PBEsol gives tetragonal Mn2Al2SiGe [P4/nmm, No. 129] (2/2 SL) an atomic volume of 14.0 Å³ per atom.
LDA predicts that a sheet of VTe2 (two layers, parallel, Te over a hollow) has a calculated band gap of 0.00 eV.
PBE gives rhombohedral PdRh [R-3m, No. 166] (1/1 SL) a D(E) averaged from about 0.4 eV below to about 0.4 eV above E_F of 1.631 states/eV per atom, a polarization-averaged intraband plasma energy of 7.790 eV, a basal-plane Drude plasma energy ħω_p of 7.679 eV, a ħω_p,c of 8.005 eV, a ρ_0λ averaged over transport directions of 3.938 10⁻¹⁶ Ω m² and a resistivity–mean free path product in the basal plane of 4.020 10⁻¹⁶ Ω m².
PBEsol gives orthorhombic SnSi2Ge3 [Imm2, No. 44] an atomic volume of 23.5 Å³ per atom.
SevenNet-l3i5 (machine-learned potential) gives trigonal H2Cd2O2BrCl [P3m1, No. 156] (2/2 SL) a formation energy per atom of -1.05 eV/atom.
HSE06 predicts that a 2D sheet of PbHgTe2 has a calculated lowest direct bandgap of 1.171 eV.
GFN1-xTB (tight binding) predicts that tetragonal SnSi2 [I41/amd, No. 141] has an incompressibility of 77 GPa.
PET-OMAD-S (machine-learned potential) gives monoclinic Pd2SnPtTe4 [Pm, No. 6] (1/1 SL) a formation energy per atom of -0.25 eV/atom.